With DFT (r2SCAN), we obtain for tetragonal LuCo₄Ge₂ [P4₂/mnm, tetragonal] a maximum local magnetic moment of 1.66 μB, a saturation magnetization of 0.74 T, a magnitude of the spin polarization at the Fermi level of 39 % and a FM stabilisation energy against the most favourable competing order of 59 meV per magnetic atom.